## AlGaInN3 (P3m1, trigonal), ε_biax = +1.5% in the (0001) plane
PBEsol results
conduction-band effective mass: 0.14 mₑ

## As4P3Cl3 (Pc, monoclinic), under biaxial strain of +2.25% in the (001) plane, other dimensions fixed
PBE+D3(BJ) results
conduction-band effective mass: 0.53 mₑ

## MoSTe, sheet, +1% uniaxial strain along a shortest lattice vector
PBEsol results
remark: doubtful
conduction-band effective mass: 0.70 mₑ

## bismuth trichloride, two-dimensional crystal, +1.6% in-plane uniaxial strain perpendicular to the shortest lattice vector, other dimensions fixed
LDA results
conduction-band effective mass: 0.72 mₑ

## CdHgPCl (Pmm2), +2.4% biaxial strain in the (010) plane
PBE+D3(BJ) results
conduction-band effective mass: 0.17 mₑ

## ordered Sc0.5In0.5N (P-4m2, tetragonal)
revPBE results
conduction-band effective mass: 0.27 mₑ

## InGa3Al2Sb6 (Cm)
PBE results
conduction-band effective mass: 0.04 mₑ

## ordered Ge0.2Si0.8 (R3m, rhombohedral)
PBE results
conduction-band effective mass: 0.27 mₑ

## ordered AlAs0.5Sb0.5 (P3m1, trigonal)
r²SCAN+D3(BJ) results
conduction-band effective mass: 0.14 mₑ

## Bi2S2Te (I4_1md, tetragonal)
r²SCAN+D3(BJ) results
conduction-band effective mass: 0.57 mₑ

## AlIn2GaS6 (R3)
PBEsol results
conduction-band effective mass: 0.11 mₑ

## ZnNaHCl2 (Pmmm, orthorhombic)
PBEsol results
conduction-band effective mass: 0.76 mₑ

## AlB3N4 (Imm2, orthorhombic), pressure: 4.5 GPa
r²SCAN+D3(BJ) results
conduction-band effective mass: 0.52 mₑ

## AgYNa2Br6 (Fm-3m, cubic)
r²SCAN results
conduction-band effective mass: 0.39 mₑ

## Nb2TaAsO10 (Pm, monoclinic)
r²SCAN results
conduction-band effective mass: 1.02 mₑ

## bismuth fluoride (Pnma, orthorhombic)
r²SCAN+D3(BJ) results
conduction-band effective mass: 1.21 mₑ

## SnHfPb2O6 (P4mm, tetragonal)
PBEsol results
conduction-band effective mass: 0.35 mₑ

## tin(IV) sulfide, two-dimensional crystal
rSCAN results
conduction-band effective mass: 0.38 mₑ

## SnMg2GeO6 (R3, rhombohedral), +1% axial strain in the [11-20] direction
r²SCAN+rVV10 results
conduction-band effective mass: 0.32 mₑ

## Zr2TiHfO8 (Immm, orthorhombic)
r²SCAN results
remark: doubtful
conduction-band effective mass: 1.38 mₑ

## Al4TeSe2S, two-dimensional crystal, +2% in-plane uniaxial strain perpendicular to the shortest lattice vector
PBEsol+D3 results
conduction-band effective mass: 0.46 mₑ

## InAgPCl (P3m1, trigonal)
revPBE results
conduction-band effective mass: 0.11 mₑ

## CaNa4Te2Cl2 (I4/mmm, tetragonal)
PBE results
conduction-band effective mass: 0.29 mₑ

## β-indium monoselenide, ε_biax = -4.5% in the (0001) plane
r²SCAN+D3(BJ)-ATM results
conduction-band effective mass: 0.15 mₑ
experiment: unstrained InSe (phase not stated): electron mass 0.143 m_e